DFT results

| crystal | space group | method | L* value | a* coordinate in CIELAB color space | b* value | CIELAB chroma C* |
|---|---|---|---|---|---|---|
| NbMnB | P-62m | r2SCAN | 80 | 5 | -1 | 6 |
| Sc3ZrGa12 | P4/mmm | r2SCAN | 85 | -1 | -2 | 2 |
| Y3Co2Si7 | Cmmm | r2SCAN | 79 | -2 | 3 | 4 |
| CuAuGa | Ama2 | r2SCAN | 83 | 3 | 2 | 4 |